crystal, system, theory, remark, result
"Si(SiH3)2(OH)-GeH3 + HO2⁻ reaction in aqueous solution (Si–Ge bond oxidation, SiGe cluster model)", "3 further explicit waters, etchant at 1 mol/L, multistep oxidation", PBE0-D3(BJ)/SMD//B3LYP-D4, this method missed its lab check; the change with temperature is unreliable; ωB97M-V's barriers for Ge and SiGe are far above those from measured etch rates, log10 of the pseudo-first-order Eyring rate constant per bond in s⁻¹ at 80 °C and 1 mol/L etchant 7.6
HF2⁻-induced splitting of Ge(OH)2F-SiH3 (SiGe model cluster) at its Ge–Si bond under aqueous conditions, "3 further explicit waters, etchant at 1 mol/L, associative path", LC-ωPBE-D3(BJ)/SMD//B3LYP-D4, "this method missed its lab check; the change with temperature is unreliable; B3LYP-D4 and ωB97M-V disagree, so the saddle may be misplaced; ωB97M-V's barriers for Ge and SiGe are far above those from measured etch rates", log10 of the pseudo-first-order Eyring rate constant per bond in s⁻¹ at 80 °C and 1 mol/L etchant -14.4
the aqueous cleavage of the Si-F bond of Si(SiH3)3-F (a cluster model of silicon after a halogen's etch) by water (helped by HF), "3 further explicit waters, etchant at 1 mol/L, associative path", ωB97M-V/C-PCM//B3LYP-D4, this method missed its lab check; the change with temperature is unreliable, log10 of the pseudo-first-order Eyring rate constant per bond in s⁻¹ at 80 °C and 1 mol/L etchant -0.6
reaction in which peracetic acid oxidizes the Ge–Sn bond of the GeSn model cluster GeH2(OH)–SnH3 in water, "3 further explicit waters, etchant at 1 mol/L, one-step oxidation", ωB97M-V/C-PCM//B3LYP-D4, "this method missed its lab check; the change with temperature is unreliable; B3LYP-D4 and ωB97M-V disagree, so the saddle may be misplaced; probably too high, as this functional overestimates saddles with a long O-O bond", log10 of the pseudo-first-order Eyring rate constant per bond in s⁻¹ at 80 °C and 1 mol/L etchant -7.2
Si–O bond cleavage in Si(OSiH3)(OH)2-OSiH3 (a cluster model of SiO2) by aqueous NH2OH attacking through its O atom, "3 further explicit waters, etchant at 1 mol/L, associative path", ωB97M-V/C-PCM//B3LYP-D4, this method missed its lab check; the change with temperature is unreliable, log10 of the pseudo-first-order Eyring rate constant per bond in s⁻¹ at 80 °C and 1 mol/L etchant -3.3
HF2⁻-induced splitting of GeF3-SnH3 (GeSn model cluster) at its Ge–Sn bond under aqueous conditions, "3 further explicit waters, etchant at 1 mol/L, associative path", r²SCAN-D4/SMD//B3LYP-D4, "this method missed its lab check; the change with temperature is unreliable; B3LYP-D4 and ωB97M-V disagree, so the saddle may be misplaced", log10 of the pseudo-first-order Eyring rate constant per bond in s⁻¹ at 80 °C and 1 mol/L etchant -1.9
aqueous cleavage of the Si-Si bond of SiH3-SiH3 (a cluster model of silicon) by water (helped by F⁻), "3 further explicit waters, etchant at 1 mol/L, direct path with no adduct", ωB97M-V/C-PCM//B3LYP-D4, "this method missed its lab check; the change with temperature is unreliable; rough, as its top isn't a saddle", log10 of the pseudo-first-order Eyring rate constant per bond in s⁻¹ at 80 °C and 1 mol/L etchant -2.8
Si-H oxidation step for SiGe in aqueous PAA (peracetic acid) modeled with the Si(GeH3)2F-H cluster, "3 further explicit waters, etchant at 1 mol/L, multistep oxidation", PBE0-D3(BJ)/SMD//B3LYP-D4, this method missed its lab check; the change with temperature is unreliable, log10 of the pseudo-first-order Eyring rate constant per bond in s⁻¹ at 80 °C and 1 mol/L etchant 0.0
Si–N bond cleavage by aqueous OH⁻ in the silicon nitride cluster model SiF3-N(SiH3)2, "3 further explicit waters, etchant at 1 mol/L, associative path", r²SCAN-D4/SMD//B3LYP-D4, this method missed its lab check; the change with temperature is unreliable; ωB97M-V's Si-N barriers are far below those from measured etch rates, log10 of the pseudo-first-order Eyring rate constant per bond in s⁻¹ at 80 °C and 1 mol/L etchant 2.1
the aqueous cleavage of the Si-Ge bond of SiH2(OH)-Ge(GeH3)3 (a cluster model of SiGe) by water, "3 further explicit waters, in pure water, direct path with no adduct", PBE0-D3(BJ)/SMD//B3LYP-D4, this method missed its lab check; the change with temperature is unreliable; ωB97M-V's barriers for Ge and SiGe are far above those from measured etch rates, "log₁₀(k_TST/s⁻¹) per bond (pure H₂O, 80 °C) 1.8; log₁₀(k_TST/s⁻¹) per bond (pure H₂O, 160 °C) 2.4"
Si–N bond cleavage by aqueous H2PO4⁻ in the silicon nitride cluster model Si(NH2)3-NHSiH3, "3 further explicit waters, etchant at 1 mol/L, associative path", ωB97M-V/C-PCM//B3LYP-D4, "this method missed its lab check; the change with temperature is unreliable; probably overstates the barrier, as another protonated group would leave first; ωB97M-V's Si-N barriers are far below those from measured etch rates", log10 of the pseudo-first-order Eyring rate constant per bond in s⁻¹ at 80 °C and 1 mol/L etchant 4.6; log10 of the pseudo-first-order Eyring rate constant per bond in s⁻¹ at 160 °C and 1 mol/L etchant 4.2
neutral Ga–P bond hydrolysis in Ga(OH)2(H2O)–PH2 (GaP cluster model) in water, "4 further explicit waters, in pure water, hydrolysis", PBE0-D3(BJ)/SMD//B3LYP-D4, "this method missed its lab check; the change with temperature is unreliable; the metal has fewer neighbors than in many solids, so may react far more easily than its film; the metal may hold too few waters; ωB97M-V's barriers on metals are below measured ones", "log₁₀(k_TST/s⁻¹) per bond (pure H₂O, 80 °C) 3.4; log₁₀(k_TST/s⁻¹) per bond (pure H₂O, 160 °C) 4.3"
attack of HF(aq) that breaks the Si–N bond of Si(NHSiH3)2(NH2)-NHSiH3 (a cluster representing silicon nitride), "3 further explicit waters, etchant at 1 mol/L, associative path", PBE0-D3(BJ)/SMD//B3LYP-D4, "this method missed its lab check; the change with temperature is unreliable; probably overstates the barrier, as another protonated group would leave first; ωB97M-V's Si-N barriers are far below those from measured etch rates", log10 of the pseudo-first-order Eyring rate constant per bond in s⁻¹ at 80 °C and 1 mol/L etchant 3.7
aqueous cleavage of the Hf-O bond of Hf(OH)3-OTi(OH)3 (a cluster model of doped or mixed HfO2) by HF2⁻, "3 further explicit waters, etchant at 1 mol/L, a path on which the metal first binds the new group", PBE0-D3(BJ)/SMD//B3LYP-D4, "this method missed its lab check; the change with temperature is unreliable; another path, with a much lower barrier, may be taken instead; the metal has fewer neighbors than in many solids, so may react far more easily than its film; the metal may hold too few waters; ωB97M-V's barriers on metals are below measured ones; forms with a further bridge, which can be much lower, were left out", log10 of the pseudo-first-order Eyring rate constant per bond in s⁻¹ at 80 °C and 1 mol/L etchant 3.4
Si–C bond cleavage in Si(OH)3-CH2SiH3 (SiC or SiCO cluster model) via acid hydrolysis with H3O⁺ in water, "1 further explicit water, etchant at 1 mol/L, dissociative path", PBE0-D3(BJ)/SMD//B3LYP-D4, "this method missed its lab check; the change with temperature is unreliable; with so few waters the separated reactants lie too high, so the etchant seems too reactive", log10 of the pseudo-first-order Eyring rate constant per bond in s⁻¹ at 80 °C and 1 mol/L etchant -9.6; log10 of the pseudo-first-order Eyring rate constant per bond in s⁻¹ at 160 °C and 1 mol/L etchant -6.9
Ge-Si bond breaking by F⁻(aq) in SiGe modeled as a Ge(SiH3)(OH)2-SiH3 cluster, "1 further explicit water, etchant at 1 mol/L, associative path", LC-ωPBE-D3(BJ)/SMD//B3LYP-D4, "this method missed its lab check; the change with temperature is unreliable; with so few waters the separated reactants lie too high, so the etchant seems too reactive; ωB97M-V's barriers for Ge and SiGe are far above those from measured etch rates", log10 of the pseudo-first-order Eyring rate constant per bond in s⁻¹ at 80 °C and 1 mol/L etchant -3.4